First-principles data

DFT-r2SCAN run on PtAl2 (space group Fm-3m), Sc substitutional on Al (ScAl) finished: Bader charge on Sc = 1.61 e, μ(Sc) = 0 Bohr magnetons, relaxation volume = 7.5 Å³, minimum Sc-Pt distance = 2.63 Å, minimum Sc-Al distance = 3.03 Å